First-principles data

Crystal	Space group	Case	Method	Result
LuB₂C	Pbam, no. 55	-	DFT-PBEsol	volume 9.9 Å³/atom
Hf₂MoPd	Fm3̄m, no. 225	(110) facet, 4.6 Å thick film	DFT (r2SCAN)	computed band gap 0.00 eV
SnSSe	P2/m, no. 10	two-dimensional crystal, 1L	HSE06+D3	mean distance to the nearest neighbour 2.607 Å; height between the outermost atoms 3.206 Å; lattice constant a 3.732 Å; lattice constant b 12.90 Å
Ti₅V₃Al₂N₆	P3m1, no. 156	-	PET-OMat-S (machine-learned potential)	shear modulus (Hill average) 130.7 GPa; Young's modulus (Hill average) 322.3 GPa; elastic constant C11 366.1 GPa; elastic constant C12 110.5 GPa; elastic constant C13 125.5 GPa; elastic constant C33 354.7 GPa
Cd₅S₃Te₂	R3m, no. 160	(112̄0) facet, 8.6 Å thick film	hybrid DFT (HSE06)	ionization energy 6.04 eV
Sc₂AsSe	-	(112̄0)-cut slab, approximately 10 Å thick, {110} in cubic notation	DFT (r2SCAN)	density of states within about 0.2 eV of the Fermi level 0.494 states/eV per atom
purple plague (AuAl₂)	Fm3̄m, no. 225	(311) facet, 16.3 Å thick film	PET-OMat-S (machine-learned potential)	surface energy 1.29 J/m2
Zr3TiO8	P-43m	N substituting for O (4-fold site), 12.5% N	optB88-vdW+U+SOC	net spin moment of the cell 1 μB; largest spin moment on one atom 0.401 μB; largest orbital moment on one atom, in size 0.002 μB